DFT results

rhombohedral potassium sodium neptunium oxide K4NaNp3O8 (R-3m); r²SCAN+U; electrons per atom (filled shells, K 3p) 5.9; band centre from the Fermi level (filled shells, K 3p) -15.60 eV; electrons per atom (filled shells, Np 6d) 1.4; band centre from the Fermi level (filled shells, Np 6d) -5.10 eV; electrons per atom (filled shells, Np 5f) 3.9; band centre from the Fermi level (filled shells, Np 5f) -2.01 eV
orthorhombic cesium gallium oxide CsGaO2 (Pbca); r2SCAN; electrons per atom (filled shells, Cs 5p) 5.9; band centre from the valence band top (filled shells, Cs 5p) -6.92 eV; electrons per atom (filled shells, Ga 4s) 0.5; band centre from the valence band top (filled shells, Ga 4s) -5.28 eV; electrons per atom (filled shells, Ga 4p) 0.9; band centre from the valence band top (filled shells, Ga 4p) -3.14 eV
monoclinic C7H13N3O3 (P21); r²SCAN+rVV10; electrons per atom (filled shells, C 2p) 2.6; band centre from the valence band top (filled shells, C 2p) -5.66 eV; electrons per atom (filled shells, H 1s) 0.6; band centre from the valence band top (filled shells, H 1s) -5.74 eV; electrons per atom (filled shells, O 2p) 4.7; band centre from the valence band top (filled shells, O 2p) -3.26 eV
tetragonal sodium uranium sulfide Na4US5 (I4/m); r2SCAN; electrons per atom (filled shells, U 6d) 2.9; electrons per atom (filled shells, U 5f) 2.8; band centre from the valence band top (filled shells, U 5f) -1.08 eV; electrons per atom (filled shells, S 3p) 4.7; band centre from the valence band top (filled shells, S 3p) -1.47 eV
tetragonal barium palladium gold germanide BaPdAuGe2 (P4/nmm); r2SCAN; electrons per atom (filled shells, Ba 5p) 6.0; band centre from the Fermi level (filled shells, Ba 5p) -13.19 eV; electrons per atom (filled shells, Pd 4d) 9.3; band centre from the Fermi level (filled shells, Pd 4d) -3.34 eV; electrons per atom (filled shells, Au 5d) 9.6; band centre from the Fermi level (filled shells, Au 5d) -4.76 eV
orthorhombic B5 Ba1 F3 O7 (Cmc21); r2SCAN; electrons per atom (filled shells, Ba 5p) 5.9; band centre from the valence band top (filled shells, Ba 5p) -9.20 eV; electrons per atom (filled shells, B 2p) 1.0; band centre from the valence band top (filled shells, B 2p) -4.95 eV; electrons per atom (filled shells, O 2p) 4.9; band centre from the valence band top (filled shells, O 2p) -2.78 eV
tetragonal intermetallic Ti5Fe4In (P4/mmm); r2SCAN; electrons per atom (filled shells, In 5p) 2.6; band centre from the Fermi level (filled shells, In 5p) -3.08 eV
Nb2TeSe3 (P3m1); r²SCAN+rVV10; electrons per atom (filled shells, Se 4p) 4.3; band centre from the Fermi level (filled shells, Se 4p) -3.13 eV
rhombohedral bismuth tin telluride Bi6SnTe10 (R-3m); r²SCAN+rVV10; electrons per atom (filled shells, Bi 6s) 2.0; band centre from the valence band top (filled shells, Bi 6s) -10.94 eV; electrons per atom (filled shells, Bi 6p) 2.6; electrons per atom (filled shells, Sn 5s) 1.9; band centre from the valence band top (filled shells, Sn 5s) -5.94 eV; electrons per atom (filled shells, Sn 5p) 1.9
monoclinic C38H32As2 (C2); r²SCAN+rVV10; electrons per atom (filled shells, As 4p) 2.9; band centre from the valence band top (filled shells, As 4p) -2.46 eV
tetragonal Am1 Cu2 Nb1 O8 Ra2 (P4/mmm); r²SCAN+U; electrons per atom (filled shells, Nb 4d) 2.6; band centre from the Fermi level (filled shells, Nb 4d) -5.27 eV; electrons per atom (filled shells, O 2p) 5.1; band centre from the Fermi level (filled shells, O 2p) -3.63 eV
tetragonal intermetallic Zr3PdCu2 (P4/mmm); r2SCAN; electrons per atom (filled shells, Zr 4d) 3.1; band centre from the Fermi level (filled shells, Zr 4d) -2.13 eV; electrons per atom (filled shells, Pd 4d) 9.2; band centre from the Fermi level (filled shells, Pd 4d) -3.86 eV; electrons per atom (filled shells, Cu 3d) 9.6; band centre from the Fermi level (filled shells, Cu 3d) -3.36 eV
orthorhombic lutetium rhenium carbide Lu5Re2C7 (Cmmm); r2SCAN; electrons per atom (filled shells, Lu 5d) 2.1; band centre from the Fermi level (filled shells, Lu 5d) -3.84 eV; electrons per atom (filled shells, Lu 4f) 14; band centre from the Fermi level (filled shells, Lu 4f) -4.34 eV; electrons per atom (filled shells, Re 5d) 5.5; band centre from the Fermi level (filled shells, Re 5d) -3.60 eV
orthorhombic barium lanthanum iron oxide BaLaFeO4 (Pnma); r²SCAN+U; electrons per atom (filled shells, Fe 3d) 5.7; band centre from the valence band top (filled shells, Fe 3d) -5.40 eV; electrons per atom (filled shells, O 2p) 5.1; band centre from the valence band top (filled shells, O 2p) -2.15 eV
CsMnTiS3 (P-1); r2SCAN; electrons per atom (filled shells, Cs 5p) 6.0; band centre from the valence band top (filled shells, Cs 5p) -9.22 eV; electrons per atom (filled shells, Mn 3d) 5.4; band centre from the valence band top (filled shells, Mn 3d) -2.96 eV; electrons per atom (filled shells, Ti 3d) 2.6; band centre from the valence band top (filled shells, Ti 3d) -2.55 eV
monoclinic Cr1 Li2 Ni1 O8 P2 (P21/m); r²SCAN+U; electrons per atom (filled shells, O 2p) 5.1; band centre from the valence band top (filled shells, O 2p) -6.11 eV